one N atom replacing one O atom in a-InGaZnO4 at a reduced density of 5.24 g/cm³ (O site originally coordinated by Ga (1.82 Å) and two In (2.15 and 2.19 Å)) was studied in HSE06 (remark: a learned potential made the glass; not checked against measurements, and a related check on crystals missed; one site in one model), where its incorporation energy of ½N2 into the O vacancy (initial charge 0, final charge -1, Fermi energy at the CBM, negative if exothermic) equals 0.52 eV and its incorporation energy of ½N2 into the O vacancy (initial charge +2, final charge -1, Fermi energy at the CBM, negative if exothermic) equals -0.39 eV.